Calculated properties

compound	space group	case	method	result
YCu2Ga2	No. 139	-	MACE-MPA-0 (machine-learned potential)	heat of formation -0.43 eV atom⁻¹
MgZnO2	No. 160	+2.4% biaxial strain in the (10-10) plane	G0W0+BSE	BSE refractive index at 589 nm 1.975
KCoTe2	No. 160	-	GGA-PBEsol	mean atomic volume 25.6 A^3/atom
FePt2Ni2	No. 12	-	HSE	magnetic moment 1.06 μ_B/atom